Q: What does r2SCAN+rVV10 give for La2YScBi4 in P2/m, monoclinic?
A: The La-5d N(EF) per eV per La atom is 0.14, the La-4f N(EF) per eV per La atom is 0.032, the Y-4d N(EF) per eV per Y atom is 0.11, the Sc-3d N(EF) per eV per Sc atom is 0.12, the Bi-6s N(EF) per eV per Bi atom is 0.00 and the Bi-6p N(EF) per eV per Bi atom is 0.079.

Q: What does DFT-HSE06 give for Sr3CrSb2O9 in P-3m1?
A: The maximum magnitude of the atomic-sphere moment μ(Cr) is 2.63 μ_B.